{"compound": "tetragonal PbTiO3", "space_group": "P4mm", "system": "K on Ti's site, in the growth that favours it most, with chemical potentials relative to the elements of -2.38 eV for K and -8.05 eV for Ti", "method": "r²SCAN with HSE06 band edges", "remark": "not converged with the cell's size; not checked against measurements", "defect formation energy at the valence band maximum (q = -1) [eV]": 5.02, "defect formation energy at the valence band maximum (q = -3) [eV]": 5.97, "ΔHf (EF = E_VBM + Eg/2) [eV]": 1.39}